* YRh3B2 [P6/mmm]: GGA-PBEsol product of resistivity and electron mean free path along the c direction 5.679 10⁻¹⁶ Ω m²
* Hf3ON [R3m]: r2SCAN meta-GGA product of resistivity and electron mean free path along the c direction 8.338 10⁻¹⁶ Ω m²
* NbAsP [P4/nmm], at the lattice parameters of HfAsP: r2SCAN meta-GGA product of resistivity and electron mean free path along the c direction 31.16 10⁻¹⁶ Ω m²
* Pt3CuAl2 [P4/mmm], on the lattice of Rh3CuAl2: GGA-PBEsol product of resistivity and electron mean free path along the c direction 9.546 10⁻¹⁶ Ω m²
* Zr2InZn [P4/mmm]: r2SCAN meta-GGA (remark: doubtful) product of resistivity and electron mean free path along the c direction 23.28 10⁻¹⁶ Ω m²
* ZrTiZn [P4/nmm]: r2SCAN meta-GGA product of resistivity and electron mean free path along the c direction 20.96 10⁻¹⁶ Ω m²
* CaScPt2Zn [I-4m2]: r2SCAN meta-GGA product of resistivity and electron mean free path along the c direction 14.25 10⁻¹⁶ Ω m²
* CuHfSn [P63mc], at the lattice parameters of CuTiSn: r2SCAN meta-GGA product of resistivity and electron mean free path along the c direction 10.98 10⁻¹⁶ Ω m²
* Zr2HfC2N [P-3m1], at the lattice parameters of Zr2NbC2N: GGA-PBEsol product of resistivity and electron mean free path along the c direction 19.96 10⁻¹⁶ Ω m²
* RuPdNi2Si2 [P4mm]: r2SCAN meta-GGA product of resistivity and electron mean free path along the c direction 21.35 10⁻¹⁶ Ω m²
* BaZn5 [P6/mmm]: GGA-PBEsol product of resistivity and electron mean free path along the c direction 35.09 10⁻¹⁶ Ω m²
* CaZnSn [P63/mmc], at the lattice parameters of BaZnSn: GGA-PBEsol product of resistivity and electron mean free path along the c direction 59.26 10⁻¹⁶ Ω m²